formula & space group & case & method & remark & calculated widest gap in the density of states around E$_{F}$ [eV] \\
\hline
Hf$_{2}$WIrO$_{8}$ & Cmmm & neutral Hf-site vacancy (VHf), 24 atoms/cell & GAM & doubtful & 0.294 \\